We ran r2SCAN+rVV10 on Li7BiGa4O12 (Pmn21) and found that its net spin moment is 0.00 μB/atom.